DFT results

PBE0-D3(BJ) gives gaseous BiBr (remark: spin-orbit coupling is treated only roughly) a Bi-Br distance (centre to ligand) of 2.574 Å, an intrinsic atomic orbital charge on the central Bi of 0.30 e and a Bader charge on the central Bi of 0.47 e.